First-principles data

S_Al substitution at the CSL Σ9 (221)[1-10] symmetric tilt boundary in NiAl (CsCl structure), most favorable segregation site, 1 solute per 0.74 nm² / r2SCAN meta-GGA / d_min(S-Ni) at the S solute: 2.24 Å / d_min(S-Al) at the S solute: 2.43 Å / Q_Bader(S solute): -1.06 e / Voronoi atomic volume of segregated S: 12.4 Å^3
clean (100)-oriented TiN surface, O atom (bonded to C, and to Ti of the surface) of intact adsorbed HCOOH, at a coverage of 0.86/nm² / r2SCAN ΔSCF on r2SCAN+rVV10 geometries (remark: not checked against measurements; at best metastable, as a reacted form is lower) / O 1s core-level shift (CLS) from O bound to C in gas-phase HCOOH after conversion to the vacuum scale by adding the adsorbate-free surface's work function: -3.51 eV / initial-state term of ΔE_B(O 1s) relative to O attached to C in HCOOH gas, after adding the work function Φ of the adsorbate-free surface: 0.18 eV / O 1s BE shift due to final-state effects, referenced to O bound to C in HCOOH vapor (WF of the adsorbate-free surface added to the BE): -3.69 eV
7-cation-layer free-standing (10-10) slab of hexagonal wurtzite GaN (P63mc), zero adsorbate coverage / r2SCAN+rVV10 (remark: not checked against measurements; the k-mesh can miss a band edge) / ionisation energy (mean of both faces): 5.92 eV / electron affinity E_vac − E_C (avg. of both sides): 3.93 eV / calculated energy band gap (counting any surface states): 2.00 eV
transition state of the gas-phase oxidative addition RhCp + SiH2Cl2 → Rh(SiH2Cl)CpCl, S = 0 pathway, step 2 of 2 / ωB97X-D3(BJ) / r(Si–Cl) of the scissile bond: 2.35 Å / Mayer bond order of the reaction's scissile Si–Cl bond: 0.60 / separation of the rhodium and silicon atoms between which the reaction forms a bond: 2.25 Å / Mayer bond index of the Rh-Si bond that the reaction creates: 0.79 / separation of the rhodium and chlorine atoms between which the reaction forms a bond: 2.39 Å / Mayer bond index of the Rh-Cl bond that the reaction creates: 0.53
aqueous cleavage of the B-O bond of B(OH)2-OSi(OH)3 (a cluster model of borosilicate glass) by water (helped by ethylenediamine), 3 additional explicit H₂O, etchant at 1 mol L⁻¹, associative reaction path / ωB97M-V/SMD//B3LYP-D4 (remark: this method missed its lab check; in ωB97M-V/SMD it lies below a neighboring minimum, so is no barrier from that side) / G(TS2, 2 H transfers) − G(separated reactants) at 25 °C: 30.6 kJ mol⁻¹
polar orthorhombic Hf0.5Zr0.5O2 (space group Pca2_1) with 3.12% of the cations replaced by Gd and 1.56% of the anions replaced by F, stress-free, one SQS (Zr16Hf15GdO63F), homogeneous switching, polar layers become spacers and spacers become polar / r2SCAN+rVV10 / average relative displacement of anions and cations on polarization reversal: 0.569 Å / effective charge per anion over the polarisation reversal path: -1.94 e
RhO(MeCp) adsorbed on Rh(211) / rev-vdW-DF2 (remark: this method missed its lab check) / reaction energy to form it from solid rhodium and gaseous CH4, H2O and H2: 4.74 eV
oxidation of the Ga–As bond in Ga(OH)2(H2O)-AsH2 (a cluster model of GaAs) by aqueous H2O2 in the presence of H3O⁺, 3 further explicit waters, etchant at 1 mol/L, its parts already together, an alternative to the lowest path found, one-step oxidation / r2SCAN-D4/SMD//B3LYP-D4 (remark: this method missed its lab check; a closed shell was kept, though an open one is lower; the metal has fewer neighbors than in many solids, so may react far more easily than its film; the metal may hold too few waters; ωB97M-V's barriers on metals are below measured ones) / effective activation Gibbs energy at 25 °C (maximum rise above the lowest preceding minimum, reactants included): 48.7 kJ mol⁻¹
an adlayer of SiCl on Si-terminated HfSi(210) (axes b < c < a), 1.07 nm² cell / r2SCAN+rVV10//rev-vdW-DF2 (remark: not checked against measurements; at best metastable in rev-vdW-DF2) / mean formation energy per adsorbate at 1.9 per nm², referenced to SiH4(g), HCl(g) and H2(g): -1.45 eV / mean formation energy per adsorbate at 2.8 per nm², referenced to SiH4(g), HCl(g) and H2(g): -1.36 eV
low-k organosilicate glass (SiCOH) with a 2:3 CH3:Si ratio (Si27C18O45H54 supercell), one Cl2 molecule, TS geometry at one supercell's bottleneck, centred 1.84 Å from the nearest atom of the empty host, with a closest Cl–H contact of 2.53 Å / r2SCAN+rVV10 (remark: the glass is a bond-switching model; for the intact gas, which may also react with the glass; a lower path may be missing) / net Bader charge on the molecule: -0.02 e / molecular bond length: 1.978 Å / max. atomic displ. (host atoms): 1.58 Å / glass strain energy: 0.52 eV
monoclinic (P21/c) ZrO2 with Nb on 12.5% of the cation sites and compensating vacancies on 3.12% of the cation sites, stress-free, one quasi-random Zr27Nb4O64 cell / HSE06 hybrid DFT (remark: not checked against measurements) / ⟨ε_∞⟩: 4.60
Si(100)-(2×1), with one Br on each dimer atom, one impact of a neutral 35 eV Ar atom, incident along the normal, aimed at a point 0.1 Å from the highest Si atom, on a line that passes 0.77 Å from Br 2.1 Å above the top and 0.10 Å from Si at the top, slab at 0 K, at the moment of the greatest force on the projectile / r2SCAN molecular dynamics (remark: one trajectory, not a mean) / total force on the impinging particle: 52.5 eV/Å / projectile distance to the closest bromine atom: 1.55 Å / projectile depth below the topmost host atom (negative if above): -3.19 Å / projectile KE: 10.49 eV